## As2FePdSe2 [P21, #4], (100)-oriented surface, 5.8 Å thick
DFT-PBE results
remark: doubtful: it includes the strain energy of another functional's geometry
surface energy: 0.77 J/m²

## moncheite (platinum ditelluride), (11-20)-oriented surface, 6.1 Å thick
DFT-PBE results
remark: doubtful: it includes the strain energy of another functional's geometry
surface energy: 0.66 J/m²

## Co2Fe [P-3m1, #164], (0001)-oriented surface, 12.3 Å thick
DFT-PBEsol results
remark: doubtful: it includes the strain energy of another functional's geometry
surface energy: 2.57 J/m²

## Ge2LuNi2 [I4/mmm, #139], (100)-oriented surface, 6.0 Å thick
DFT-PBE results
surface energy: 1.50 J/m²

## hcp Tc [P63/mmc], (0001) surface, 4.4 Å film
DFT-PBEsol results
surface energy: 2.59 J/m²

## B5N2P3 [Imm2, #44], (010)-oriented surface, 7.4 Å thick
PET-OMat-S+D3(BJ) (machine-learned potential) results
surface energy: 2.26 J/m²

## ordered Hf0.5Ti0.5N [Pmmn, #59], (001)-oriented surface, 12.5 Å thick
rev-vdW-DF2 results
surface energy: 3.23 J/m²

## TiS (titanium monosulfide) [P-6m2, #187], (11-20)-oriented surface, 9.8 Å thick
SevenNet-0 (machine-learned potential) results
surface energy: 1.04 J/m²

## hcp Pd [P63/mmc], (10-10) surface, 19.2 Å film
DFT-PBE results
surface energy: 1.34 J/m²
expt.: Pd (fcc, Fm-3m): mean surface energy 2.1 J/m²

## NbN [I41md], (110) surface, 7.2 Å film
TPSS results
remark: doubtful: it includes the strain energy of another functional's geometry
surface energy: 2.96 J/m²

## tetragonal rutile vanadium dioxide, (100)-oriented surface, 11.3 Å thick
RPBE results
remark: doubtful: it includes the strain energy of another functional's geometry
surface energy: 0.12 J/m²

## AlCu [P-6m2, #187], (11-20)-oriented surface, 12.4 Å thick
DFT-r2SCAN results
remark: doubtful: it includes the strain energy of another functional's geometry
surface energy: 1.24 J/m²

## hexagonal lanthanum chloride, (0001)-oriented surface, 10.8 Å thick
r2SCAN+D4 results
remark: doubtful: it includes the strain energy of another functional's geometry
surface energy: 0.48 J/m²

## ordered Hf0.5Zr0.5O2 [Pc, #7], (010)-oriented surface, 15.1 Å thick
DFT-PBEsol results
surface energy: 1.89 J/m²

## AlNaSi [P4/nmm, #129], (100)-oriented surface, 4.1 Å thick
DFT-PBEsol results
surface energy: 0.70 J/m²

## FeNi [R-3m, #166], (11-20)-oriented surface, 7.4 Å thick
PET-OMat-S (machine-learned potential) results
surface energy: 2.34 J/m²